Computed values

r²SCAN run on amorphous In-Ga mixed oxide with a molar In-to-Ga ratio of 1:2, Ga atom (bonded to 4 O; 3.63 Å from the defect) at an O vacancy holding one H (charge -1; as H on metal; the missing O was bonded to 2 In and 1 Ga; nearest metals In at 1.9 Å, In at 1.9 Å, Ga at 1.9 Å, In at 3.3 Å and Ga at 3.5 Å) (remark: not checked against measurements; a learned potential made the glass; metals trap two of the electrons, and in HSE06 such forms are almost never as stable as charge +1; without the cell's charged background, about 0.2 eV higher per unit of positive charge; with the core hole its sign may differ) finished: initial-state Ga 1s core-level binding energy shift relative to the Ga average in the defect-free film = -0.03 eV, defect-induced initial-state shift in the Ga 1s binding energy of the same atom = -0.14 eV
r²SCAN run on amorphous Ga-Zn mixed oxide with a molar Ga-to-Zn ratio of 1:1, Ga atom (bonded to 4 O; 3.26 Å from the defect) at an O vacancy (charge +2; the missing O was bonded to 2 Ga and 1 Zn; nearest metals Zn at 1.6 Å, Ga at 2.2 Å, Ga at 2.6 Å, Zn at 3.2 Å and Ga at 3.3 Å) (remark: not checked against measurements; a learned potential made the glass; includes a lasting rearrangement of the glass; without the cell's charged background, about 0.2 eV higher per unit of positive charge; with the core hole its sign may differ) finished: initial-state Ga 1s core-level binding energy shift relative to the Ga average in the defect-free film = 0.09 eV, defect-induced initial-state shift in the Ga 1s binding energy of the same atom = -0.34 eV
r²SCAN run on amorphous Ga-Zn mixed oxide with a molar Ga-to-Zn ratio of 5:1, Ga atom (bonded to 4 O; 3.75 Å from the defect) at an O vacancy holding two H (charge 0; as two H on metals; the missing O was bonded to 3 Ga; nearest metals Ga at 1.8 Å, Ga at 2.1 Å, Ga at 2.2 Å, Ga at 3.1 Å and Zn at 3.4 Å) (remark: not checked against measurements; a learned potential made the glass; with the core hole its sign may differ) finished: initial-state Ga 1s core-level binding energy shift relative to the Ga average in the defect-free film = 0.03 eV, defect-induced initial-state shift in the Ga 1s binding energy of the same atom = 0.04 eV
r²SCAN run on amorphous In-Ga mixed oxide with a molar In-to-Ga ratio of 1:5, Ga atom (bonded to 4 O; 3.62 Å from the defect) at interstitial H (charge -1; as a hydroxyl; nearest metals Ga at 2.3 Å, Ga at 2.8 Å, Ga at 2.8 Å, Ga at 2.8 Å and Ga at 3.2 Å) (remark: not checked against measurements; a learned potential made the glass; the structure isn't a minimum in HSE06; metals trap two of the electrons, and in HSE06 such forms are almost never as stable as charge +1; without the cell's charged background, about 0.2 eV higher per unit of positive charge; with the core hole its sign may differ) finished: initial-state Ga 1s core-level binding energy shift relative to the Ga average in the defect-free film = -0.28 eV, defect-induced initial-state shift in the Ga 1s binding energy of the same atom = -0.03 eV